Q: What does r2SCAN give for LaNiPdSbAs (P4/nmm)?
A: The EFG V_zz (La) is -3.29 ×10²¹ V/m², the quadrupole asymmetry parameter for lanthanum is 0.00, the magnitude of e²qQ/h at the La site is 16.4 MHz, the highest-frequency La NQR line is 3.51 MHz, the EFG V_zz (Ni) is -0.52 ×10²¹ V/m² and the quadrupole asymmetry parameter for nickel is 0.00.

Q: What does r2SCAN+U give for SrNi2V2O8 (I4_1cd)?
A: The VB1–VB2 splitting in the spin channel of the VBM is 0.00 eV.